First-principles data

According to r2SCAN+rVV10, Y5ZnTe4 (I4/m, #87) has a formation energy of -1.4 eV/atom.

According to r2SCAN+U+rVV10, RbHgMnCl5 (C2/c, #15) has a formation energy of -1.4 eV/atom.

At the r²SCAN level, ZrPd5Ge (P4/mmm, #123) shows a formation energy of -0.7 eV/atom.

According to r²SCAN, CaRh3Cu2 (P6/mmm, #191) has a formation energy of -0.1 eV/atom.

According to r²SCAN, HfVMn2 (Fm-3m) has a formation energy of 0.0 eV/atom.

According to r²SCAN, La2AuGa (P4/mmm) has a formation energy of -0.7 eV/atom.

At the r2SCAN+rVV10 level, C8H15ClN4O3 (P-1, #2) shows a formation energy of -0.4 eV/atom.

According to r²SCAN, La3MgAl2O9 (P-3m1) has a formation energy of -3.4 eV/atom.

At the r2SCAN+rVV10 level, C6H6CoNO3P (P-1, #2) shows a formation energy of -0.6 eV/atom.

According to r²SCAN, MgPdGa6 (C2/m, #12) has a formation energy of -0.1 eV/atom.

At the r²SCAN level, TiVMn2 (P4/mmm, #123) shows a formation energy of -0.2 eV/atom.

At the r2SCAN+rVV10 level, Tl4TeCl2 (I-42d, #122) shows a formation energy of -0.8 eV/atom.

According to r2SCAN+rVV10, Na2BaPbCl6 (R3, #146) has a formation energy of -2.1 eV/atom.

At the r2SCAN+rVV10 level, CsPbVS4 (P2_1/m, #11) shows a formation energy of -1.1 eV/atom.

According to r²SCAN, PdPtZn (Cmmm, #65) has a formation energy of -0.5 eV/atom.

At the r²SCAN level, ZrIr2In7 (I4/mmm) shows a formation energy of -0.3 eV/atom.

At the r²SCAN level, Rb2Au2Sn (C2/c) shows a formation energy of -0.3 eV/atom.

At the r²SCAN level, BaCrO4 (Cmcm) shows a formation energy of -2.5 eV/atom. As measured, BaCrO4 (Pnma) has a formation enthalpy of -1428 kJ/mol (298 K).

At the r2SCAN+rVV10 level, Cs2BiInCl6 (P2_1/c, #14) shows a formation energy of -1.7 eV/atom.

According to r²SCAN, BaSrSi (P4/nmm, #129) has a formation energy of -0.4 eV/atom.

According to r²SCAN, Sr2ScPaO6 (P2_1/c, #14) has a formation energy of -3.6 eV/atom.

According to r²SCAN, CaLaNS (R3m) has a formation energy of -1.9 eV/atom.

At the r²SCAN level, Pd3PtCu (P2_1/m, #11) shows a formation energy of 0.0 eV/atom.

At the r²SCAN level, Sr2ZrF8 (C2/m) shows a formation energy of -4.1 eV/atom.

At the r2SCAN+rVV10 level, ordered La2Se2.5S0.5 (Immm, #71) shows a formation energy of -2.3 eV/atom.

At the r2SCAN+rVV10 level, C18H14N2O4 (P-1, #2) shows a formation energy of -0.2 eV/atom.

At the r2SCAN+rVV10 level, Sr5Mg2Sb5F (Cmcm, #63) shows a formation energy of -1.5 eV/atom.

According to r2SCAN+rVV10, Rb2K2P3 (Cmcm) has a formation energy of -0.5 eV/atom.

At the r²SCAN level, LaScSn (I4/mmm, #139) shows a formation energy of -0.8 eV/atom.

According to r2SCAN+U, FeV(PO4)2 (P1, #1) has a formation energy of -2.3 eV/atom.

According to r2SCAN+rVV10, C13H15CdI2N5 (P-1, #2) has a formation energy of -0.1 eV/atom.

According to r²SCAN, LaEu2PdPt2Pb3 (Amm2, #38) has a formation energy of -0.9 eV/atom.